Simulation summary

formula & case & functional & remark & mean ICOHP per S-Ti bond, added S with 3 Ti neighbors [eV] & mean ICOBI per S–Ti bond, added S with 3 Ti neighbours \\
\hline
initially bare rutile TiO2(110), after replacing 3.5 O per nm² by S & 1.15 nm² cell & r2SCAN+rVV10 & from a provisional projection; sensitive to the slab's thickness & -3.13 & 0.66 \\